Simulation summary

| Crystal | Symmetry | Method | Result |
|---|---|---|---|
| magnesium yttrium copper silicide (Mg₃Y₃CuSi₂) | P-62m | DFT (PBEsol) | frequency of the lowest Γ-point optical mode (negative values denote imaginary frequencies) 116.5 cm^-1 |
| scandium telluride (ScTe₂) | P-1 | DFT (PBEsol) | volume per atom 29 Å^3/atom |